Our DFT code (r²SCAN) gives ZnTe grown at 1000 °C with anion share 1, incorporating 10% ZnSe and 10^20.6 lithium atoms per cm³ a log₁₀ of the valence-band hole concentration in cm⁻³ of 20.43, a log₁₀(solubility/cm⁻³) of 20.74 and a thermodynamic supersaturation of -0.0373 eV.
VASP (PBEsol) predicts that 4H-SiC:Al ([Al] = 10^20.35 cm⁻³, growth temperature 2000 °C, anion share 1) has a log₁₀ of the valence-band hole concentration in cm⁻³ of 20.35, an acceptor transition level relative to the VBM of 0.160 eV and a thermodynamic supersaturation of -0.164 eV.
HSE06 defect energies in mass action gives GaSe, doped with 10^19 cm⁻³ Cd, grown at 900 °C with anion share 1 a log₁₀ of the valence-band hole concentration in cm⁻³ of 16.13.
VASP (PBEsol with hybrid band edges) gives SnSe:Na (N_Na = 10^18.35 cm⁻³, T_growth = 300 °C, anion share = 0.9) a log₁₀ of the valence-band hole concentration in cm⁻³ of 18.36, an acceptor transition level relative to the VBM of 0.00163 eV and a thermodynamic supersaturation of -0.234 eV.